In2ZnMg8 (space group Immm, no. 71) by r²SCAN => ρλ along the worst axis 16.0 ×10⁻¹⁶ Ω m²